Simulation summary

We ran RPBE on Bi diffusion along the coincidence interface of Cu(111) with Ti-terminated TiN(111) (matched at 4:3 surface cells, rotated by 30°, TiN strained by -2.4% and -2.4%) (remark: the same calculation in r2SCAN missed its lab check; an idealized interface) and found that its energy of Bi in the substitutional position above its ground-state configuration there is 0.00 eV and its energy of the Bi_Cu–v_Cu pair above the most favourable Bi configuration there is 0.16 eV.

When lattice diffusion of Bi in Cu is calculated with RPBE (remark: the same calculation in r2SCAN missed its lab check), the energy of Bi in the substitutional position above its ground-state configuration there is 0.00 eV and the energy of the Bi_Cu–v_Cu pair above the most favourable Bi configuration there is 0.49 eV.